First-principles data

When AgAuNb (#194) is calculated with PBEsol, the electronic DOS in a window of about ±0.2 eV centered on the Fermi energy is 0.329 states/eV per atom, the shear modulus (VRH average) is 73.35 GPa, the Young's modulus (Voigt–Reuss–Hill average) is 194.2 GPa, the elastic stiffness constant C11 is 308.8 GPa, the elastic stiffness constant C12 is 142.2 GPa and the elastic stiffness constant C13 is 88.40 GPa.
When At3Ga2 (#141) is calculated with LDA (remark: doubtful), the electronic DOS in a window of about ±0.2 eV centered on the Fermi energy is 0.151 states/eV per atom.